First-principles data

crystal  space group  system  method  energy relative to the unstrained cell [meV/atom]  mean in-plane stress, positive in tension [GPa]
Li2O  Fm-3m  -1% biaxial strain in the (001) plane  PET-OMAD-S (machine-learned potential)  1.094  -2.255